DFT results

crystal  space group  case  method  remark  surface energy [J m⁻²]
CaPdZnGa  R3m  (112̄0) slab, 8.7 Å thin film  r2SCAN  -  1.05
CoNi₂Al₄  C2/m  (100) slab, 8.7 Å thin film  SOGGA  doubtful: it includes the strain energy of another functional's geometry  1.84
U₂Ni₃Al  P6₃/mmc  (101̄0) slab, 4.5 Å thin film  SevenNet-0 (machine-learned potential)  -  1.69
NaAuSe₂  P2₁/c  (010) slab, 8.4 Å thin film  vdW-DF-cx  doubtful: it includes the strain energy of another functional's geometry  0.67
Ta₂VW₃  P4/mmm  (110) slab, 6.7 Å thin film  PET-OMat-S (machine-learned potential)  -  2.77
PtSbSe  Pmn2₁  (010) slab, 10.3 Å thin film  HSEsol  doubtful: it includes the strain energy of another functional's geometry  1.42
Y6AsN2S2  C2/m  (110) surface, 5.3 Å film  r2SCAN+D3(BJ)  -  1.34
BaSr₂CrF₈  P1̄  (110) slab, 3.5 Å thin film  PBEsol+SOC  doubtful: it includes the strain energy of another functional's geometry  0.33
LaIr₂PdAl₄  R3̄m  (101̄0) slab, 3.7 Å thin film  BLYP  doubtful: it includes the strain energy of another functional's geometry  1.11
ordered Cd₀.₂Zn₀.₈S₀.₄Te₀.₆  R3m  (112̄0) slab, 6.2 Å thin film  r2SCAN+D3(BJ)+SOC  doubtful: it includes the strain energy of another functional's geometry  0.46
TiNi4  I4/m  (110) surface, 7.9 Å film  r2SCAN+rVV10  -  2.98
LaRuNAs  P4/nmm  (100) slab, 4.0 Å thin film  PET-OMat-S (machine-learned potential)  -  0.99
V₇W₂Mo₂  C2/m  (001) slab, 17.1 Å thin film  HSE06  doubtful: it includes the strain energy of another functional's geometry  3.02
BaAg₅Zn₂  Immm  (010) slab, 3.8 Å thin film  HSE06  doubtful: it includes the strain energy of another functional's geometry  0.75
SrHfP2  R3m  (11-20) surface, 11.5 Å film  LDA  doubtful: it includes the strain energy of another functional's geometry  1.15
La₂ScTe₂S₂  I4/mmm  (100) slab, 9.5 Å thin film  PBEsol  -  0.52
ScPb2BiO6  P21/c  (010) surface, 11.7 Å film  PBEsol  -  0.91
RuZn₃  I4/mmm  (100) slab, 5.6 Å thin film  PET-MAD-S 1.6 (machine-learned potential)  -  1.78
TaMoN  Cm  (010) slab, 5.9 Å thin film  HSE06  doubtful: it includes the strain energy of another functional's geometry  2.63
YbNi2Si2  I4/mmm  (100) surface, 3.9 Å film  r2SCAN  doubtful  1.71
KCaAs  P4/nmm  (100) slab, 12.7 Å thin film  r2SCAN+D3(BJ)  doubtful: it includes the strain energy of another functional's geometry  0.62
ordered Mg₀.₅Cd₀.₅S  Pna2₁  (100) slab, 10.6 Å thin film  SCAN  doubtful: it includes the strain energy of another functional's geometry  0.53
PtNi₂Cu₃  Cm  (010) slab, 5.2 Å thin film  HSE03  doubtful: it includes the strain energy of another functional's geometry  1.16
Bi2Sb2Te3  R-3m  (11-20) surface, 4.4 Å film  r2SCAN  -  0.27
RbKCaH₄  I4mm  (100) slab, 11.0 Å thin film  r2SCAN  -  0.30
Ti₃PdAl₂  Cmmm  (100) slab, 9.5 Å thin film  SevenNet-0 (machine-learned potential)  -  1.69
K₂TiBr₄I₂  C2/m  (001) slab, 6.2 Å thin film  PBEsol  -  0.06
NiAs-type ScTe  -  (112̄0) slab, 6.1 Å thin film  r2SCAN  -  0.79
ordered CdS₀.₂Se₀.₈  I4̄  (100) slab, 4.8 Å thin film  PET-OMAD-S (machine-learned potential)  -  0.53
NbMo₄  I4/m  (110) slab, 15.0 Å thin film  HSE06  doubtful: it includes the strain energy of another functional's geometry  3.44
Ti₃C₂N  Immm  (010) slab, 8.5 Å thin film  HSE06  doubtful: it includes the strain energy of another functional's geometry  1.63
ordered LiBa₀.₅Sr₀.₅Sb  P3̄m1  (112̄0) slab, 12.1 Å thin film  r2SCAN  -  0.64